Simulation summary

Formula	Space group	Functional	Elastic constant C44 [GPa]	Poisson's ratio (Hill average)	Longitudinal speed of sound in a polycrystal [km/s]	Transverse speed of sound in a polycrystal [km/s]	Elastic Debye temperature [K]
BaIr2Sn2	P4/nmm	PET-MAD-S 1.6 (machine-learned potential)	34.70	0.343	3.563	1.742	203.7